DFT results

With HSE06 on r2SCAN geometries, we obtain for a Ga atom (neighbours O at 1.88, 1.89, 1.94, 1.95 and 1.99 Å; nearest metal Ga at 2.90 Å; 2.34 Å from the defect) at interstitial H (charge 0; as H on metal; nearest metals Ga at 1.8 Å, Ga at 2.3 Å, Ga at 2.7 Å, Ga at 3.0 Å and Ga at 3.0 Å) in am-Ga2O3 (remark: a learned potential made the glass; this form is never the stable one in HSE06) an atomic s spin population ρs in the PAW sphere of -0.002 electrons, an atomic p spin population (PAW sphere) of 0.000 electrons and a d-orbital spin population in the atom's PAW sphere of 0.004 electrons. Calculations on an O atom (neighbours Ga at 1.79 Å (which has 3 O), Zn at 1.94 Å (4 O), Zn at 1.97 Å (4 O); 2.81 Å from the defect) at an O vacancy (charge +1; the missing O was bonded to 1 Ga and 3 Zn; nearest metals Ga at 1.6 Å, Zn at 2.0 Å, Zn at 2.2 Å, Zn at 2.3 Å and Zn at 3.2 Å) in amorphous GaZnO_x (Ga/Zn = 1/2) with LAK on r2SCAN geometries (remark: a learned potential made the glass; this form is never the stable one in HSE06) yield an atomic s spin population ρs in the PAW sphere of 0.005 electrons and an atomic p spin population (PAW sphere) of 0.079 electrons. Calculations on a surface Al atom (bonded to 6 Ru and 4 Al, and to W of the adsorbate; 0.1 Å below the adsorbate-free surface's top heavy atom; one of 2 alike) beside reacted WCl5 (split into Cl3W (on Al and Ru) and 2 × Cl (on Al and Ru)) on clean (110) surface of RuAl (coverage 1.00 per nm²) with r2SCAN ΔSCF on r2SCAN+rVV10 geometries (remark: its lab check passed, but had no case like this; other products may be lower) yield an Al 2p3/2 binding energy shift relative to the substrate peak of 0.29 eV, an Al 2p3/2 core-level shift excluding final-state screening, relative to the same line of the substrate of 0.47 eV and an Al 2p3/2 core-level shift from the substrate line (final-state part only) of -0.18 eV. Calculations on the band of the symmetric C-H stretch of CH3 bonded to Si (3 modes per cell) at the reacting site after the step SiMe3Cl → SiMe3* + Cl* on p(2×2) buckled-dimer reconstruction of clean Si(100) (1.2 nm² cell) with rev-vdW-DF2 (remark: the product may have lower forms) yield an intensity-weighted mean harmonic frequency of 2919 cm⁻¹. Calculations on the capture of a free electron by vapor-phase RhBr(CO) with dissociation to RhBr⁻ + CO with B2GP-PLYP-D3(BJ)//ωB97X-D3(BJ) (remark: not checked against measurements) yield a thermodynamic energy threshold E_thr at 0 K of 0.27 eV. Calculations on a Zn atom (bonded to 4 O; 3.29 Å from the defect) at an O vacancy holding two H (charge +2; as one H on metal and a hydroxyl; the missing O was bonded to 2 In, 1 Ga and 1 Zn; nearest metals Ga at 1.9 Å, Zn at 2.1 Å, In at 2.3 Å, In at 2.5 Å and Zn at 3.3 Å) in melt-quenched amorphous InGaZnO4 (quench rate 3 K/ps) with HSE06 on r2SCAN geometries (remark: such values missed their lab check; a learned potential made the glass) yield a C_Q(⁶⁷Zn) of 19.3 MHz. With LDA, we obtain for antipolar orthorhombic (Pbca) ZrO2 doped with 3.12 cat.% Sn (stress-free, one quasi-random Zr31SnO64 cell) (remark: not checked against measurements) a smallest of the three pseudocubic lattice parameters of 4.986 Å, a bpc (apc ≤ bpc ≤ cpc) of 5.031 Å and a length of the longest pseudocubic cell edge of 5.210 Å. With PBEsol, we obtain for Ga on Ta's site in rock-salt TaC (Fm-3m) (remark: not checked against measurements) a relaxation volume ΔV_rel of -0.7 Å³, a dE_f/dε for biaxial strain in the (001) plane, tension positive of 23 meV/% and a slope of defect formation energy vs. axial tensile strain, uniaxial stress in the [100] direction of 10 meV/%. With HSE06, we obtain for the point defect Sb_S in rhombohedral molybdenum disulphide (on the 3a site with 3 Mo neighbours at a mean 2.40 Å) (remark: not checked against measurements) a most positive stable charge state of 0.00 e and a lowest stable charge state of -1 e. With HSE06 ΔSCF on r2SCAN+rVV10 geometries, we obtain for a Mo atom (bonded to 6 F, and to O of the surface) of intact adsorbed MoF6 on amorphous HfO2 with a surface OH density of 6.7 nm⁻² (coverage 0.84 per nm²) (remark: its lab check passed, but had no case like this; one small patch, and a learned potential made the glass; partly dissociated, with a bond stretched by over 18%; its calibration, in a metal, may not carry over; a bond of the surface opens; less sure, as electrons probably drifted into a level that the hole pulls down; functionals disagree widely; less sure for a transition metal in a compound) a Mo 3d5/2 BE (vs. E_vac of the adsorbate-free surface, one-point calibration to experiment) of 239.98 eV. With r2SCAN, we obtain for an In atom (neighbours O at 2.08, 2.11, 2.12, 2.16 and 2.17 Å; nearest metal Ga at 3.16 Å; 4.88 Å from the defect) at an O vacancy holding one H (charge 0; as H on metal; the missing O was bonded to 1 In and 2 Zn; nearest metals Zn at 1.8 Å, Zn at 1.8 Å, In at 2.6 Å, Ga at 3.3 Å and Ga at 3.7 Å) in amorphous In-Ga-Zn oxide (In:Ga:Zn = 1:2:1) (remark: not checked against measurements; a learned potential made the glass; this method's Ga and In couplings were 30 to 70% too small in two measured radicals; the isotropic part lacks core polarization; this form is never the stable one in HSE06) an isotropic hyperfine constant A_iso of ¹¹⁵In of 70.0 MHz, a principal ¹¹⁵In hyperfine coupling constant of least magnitude of 67.0 MHz, a ¹¹⁵In hyperfine coupling tensor principal component (intermediate in magnitude) of 67.8 MHz and a ¹¹⁵In hyperfine coupling tensor principal component (largest in magnitude) of 75.3 MHz. With PBEsol + Boltzmann transport with a constant relaxation time, we obtain for PtHfSi (Pnma, #62) (r2SCAN structure, axes b < a < c) (remark: the same calculation in r2SCAN missed its lab check on Hall coefficients for a constant mean free path; the mean Hall coefficient's sign depends on the scattering that is assumed) a low-field ordinary Hall constant at 295 K for a field applied along the a direction (positive if hole-like) of -121 ×10⁻¹⁰ m³/C, a low-field Hall coefficient R0 for H ∥ b at T = 295 K of 47.8 ×10⁻¹⁰ m³/C, a normal Hall coefficient at 295 K in a weak magnetic field parallel to c (negative for n-type conduction) of 13.5 ×10⁻¹⁰ m³/C and an orientationally averaged weak-field ordinary Hall coefficient at 295 K of -19.9 ×10⁻¹⁰ m³/C. Calculations on single Mo atom on freestanding monolayer h-BN with a tetravacancy (one N and its three nearest neighbours missing) (where it lands, in a periodic sheet of 68 atoms) with HSE06+rVV10 on r2SCAN+rVV10 geometries yield an E_HOMO vs. vacuum level on the side with the atom of -6.48 eV and an energy of the lowest unoccupied state referenced to the atom-side vacuum level of -4.72 eV. Calculations on Si–O bond cleavage in Si(OH)2F-OSi(OH)3 (a cluster model of SiO2) by NH2O⁻ in aqueous solution (3 further explicit waters, etchant at 1 mol/L, associative path) with PBE0-D3(BJ)/SMD//B3LYP-D4 (remark: this method missed its lab check) yield a Gibbs energy change ΔG for forming the prereaction complex from the separated reactants at 25 °C of -53.8 kJ/mol, a ΔG at 25 °C from the separated reactants to the first transition state (Si–O bond formation with hydrogen transfer) of -20.2 kJ/mol, a relative Gibbs energy of the intermediate adduct (25 °C, separated reactants taken as zero) of -39.2 kJ/mol, a Gibbs free energy of TS2 (Si–O bond cleavage) relative to the separated reactants at 25 °C of 17.7 kJ/mol and a relative Gibbs energy of the post-reaction complex (25 °C, separated reactants as zero) of -28.6 kJ/mol. Calculations on an O vacancy holding one H (charge 0; as H on metal; the missing O was bonded to 1 In and 3 Ga; nearest metals Ga at 1.7 Å, In at 2.2 Å, Ga at 2.3 Å, Ga at 2.4 Å and Ga at 3.0 Å) in amorphous In-Ga-Zn oxide (In:Ga:Zn = 1:3:2) with r2SCAN (remark: not checked against measurements; a learned potential made the glass; this form is never the stable one in HSE06) yield a standard deviation of the full EPR spectrum due to In, Ga and H hyperfine splittings of 173.4 mT, an rms width of the whole ESR spectrum from In, Ga and H hyperfine coupling with the dominant nucleus omitted of 62.7 mT and a spin participation ratio (as a fraction of a cell of about 170 atoms) of 0.048. With ωB97X-D3(BJ), we obtain for gaseous NMe2Pr⁺ (doublet, cation of: N,N-dimethylpropylamine) a zero-point energy correction of 4.835 eV.